Simulation summary

Cl6HKRh (#1); r2SCAN+rVV10 shifted to the HSE06 gap; n (λ = 589 nm, E at 10° to c) 0.62; index of refraction at 57° to the b-axis for a wavelength of 589 nm 1.48; refractive index at 589 nm in a direction 30° from the a axis 2.02
TbAl intermetallic (#57); DFT-r2SCAN; elastic constant C44 46.0 GPa; elastic constant C55 35.7 GPa; elastic constant C66 55.1 GPa